Calculated properties

amorphous Al2O3 with 7.2 OH per nm², carrying the product of O-H* + Ru(C6H6)(chd) → O-Ru(C6H6)(chd·H)*, reaction Ru(C6H6)(chd·H)* + H2 → RuH(C6H6)* + chd·H2, 1.11 nm² cell; ωB97M-V//r2SCAN+rVV10 (remark: not checked against measurements; one patch of a glass that a learned potential made; the slab has a lower form); reaction energy (from the separated reactants to the adsorbed products): 0.52 eV; reaction energy (from the separated reactants to the separated products): 1.31 eV; desorption energy of the gaseous product: 0.80 eV
Co native oxide surface model: wurtzite CoO(0001), 5.7 OH/nm², all bridging, H2O adsorbed on a full inhibitor layer of butanethiol (bound by BuSH + OH* → C4H9S* + H2O; 5.7 per nm²), cell footprint 1.40 nm², gas pressure set to 10 Pa; transition-state theory on optB88-vdW//r2SCAN+rVV10 (remark: r2SCAN+rVV10 missed its lab check on layers' densities and losses; includes a rearrangement of the surface; may be too slow, as its settled product isn't used; this method nearly closes the oxide's gap); log10 of the equilibrium fractional coverage by the intact molecule, ignoring reactions (250 °C): -13.4
clean (100) surface of copper, reaction [C6H6N]* + MoCl5 → Cl* + [C6H6N]MoCl4* at a full inhibitor layer of aniline (bound by aniline → C6H6N* + ½ H2; 3.9 per nm²), cell footprint 1.01 nm², gas pressure set to 10 Pa; transition-state theory on rev-vdW-DF2//r2SCAN+rVV10 (remark: not checked against measurements; from a constrained structure, not a true saddle; the adsorbed precursor is ionized, so this holds only at about one per cell; the top may be a constrained point on the way into the layer; with estimated vibrations); log10 of the net rate per site in s⁻¹, ignoring competing reactions (250 °C): -9.5; log10 of the net rate per site in s⁻¹, ignoring competing reactions (400 °C): -7.4; log10 of the net rate per site in s⁻¹, ignoring competing reactions (550 °C): -6.1
clean (110) surface of tungsten, reaction [C4H9S]* + Hf(MeCp)2Me(OMe) → Me* + [C4H9S]Hf(MeCp)2(OMe) (Hf(MeCp)2Me(OMe) = methoxo(methyl)bis(methylcyclopentadienyl)hafnium) at a full inhibitor layer of butanethiol (bound by BuSH → C4H9S* + ½ H2; 6.1 per nm²), cell footprint 1.48 nm², gas pressure set to 10 Pa; transition-state theory on optB88-vdW//r2SCAN+rVV10 (remark: not checked against measurements; an inhibitor lifts off the surface, over an unknown barrier; from a constrained structure, not a true saddle; with estimated vibrations); log10 of the rate constant of the reaction from the adsorbed state in s⁻¹ (250 °C): -75.2
non-crystalline SiO$_2$ with 4.1 surface OH groups per square nanometer, hydridodimethylaluminium adsorbed on a full inhibitor layer of (dimethylamino)trimethylsilane (bound by SiMe3(NMe2) + H* → SiC3H9* + C2H7N; 2.8 per nm²), surface cell area 1.45 nm²; r2SCAN+rVV10 (remark: one patch of a glass that a learned potential made; the slab has a lower form); shortest distance from the molecule's Al to the surface's O: 2.04 Å; height of the precursor's Al above the undisturbed layer's top heavy atom: -2.0 Å; net Bader charge of the adsorbed molecule: 0.08 e
amorphous Si$_3$N$_4$ with 4.3×10¹⁴ cm⁻² NH$_2$ and 4.3×10¹⁴ cm⁻² NH, reaction [C6H5O]* + Ru(EtCp)2 → EtCp* + [C6H5O]Ru(EtCp) (Ru(EtCp)2 = bis(ethylcyclopentadienyl)ruthenium) at a full inhibitor layer of phenol (bound by phenol → C6H5O* + H*; 1.7 per nm²), cell footprint 1.16 nm², gas pressure set to 10 Pa; transition-state theory on HSE06-D3(BJ)//r2SCAN+rVV10 (remark: not checked against measurements; from a constrained structure, not a true saddle; its edge-sharing tetrahedra may be unusually reactive; one patch of a glass that a learned potential made; the slab has a lower form; with estimated vibrations); log10 of the rate constant of the reaction from the adsorbed state in s⁻¹ (250 °C): -43.7
bare (100) face of TiN, Mo(CO)6 adsorbed on a full inhibitor layer of (dimethylamino)dimethyl(octyl)silane (bound by SiMe2(nOct)(NMe2) → SiC12H28N* + ½ H2; 1.1 per nm²), surface cell area 1.78 nm²; r2SCAN+rVV10; shortest distance from the molecule's O to the surface's Ti: 2.15 Å; shortest distance from the molecule's C to the surface's Ti: 2.16 Å; height of the precursor's Mo above the undisturbed layer's top heavy atom: -1.4 Å; net Bader charge of the adsorbed molecule: -1.36 e
non-crystalline HfO$_2$ with 6.7 surface OH groups per square nanometer, reaction O-H* + MoO2Cl2 → O-MoO2Cl* + HCl at a full inhibitor layer of bis(dimethylamino)dimethylsilane (bound by SiMe2(NMe2)2 + H* → SiC4H12N* + C2H7N; 1.7 per nm²), less one molecule per cell,, cell footprint 1.19 nm², gas pressure set to 10 Pa; transition-state theory on r2SCAN+rVV10 (remark: not checked against measurements; a lower path may exist; from a constrained structure, not a true saddle; includes a rearrangement of the surface; one patch of a glass that a learned potential made; the top may be a constrained point on the way into the layer; with estimated vibrations); log10 of the net rate per site in s⁻¹, ignoring competing reactions (250 °C): 4.1; log10 of the net rate per site in s⁻¹, ignoring competing reactions (400 °C): 3.8; log10 of the net rate per site in s⁻¹, ignoring competing reactions (550 °C): 3.2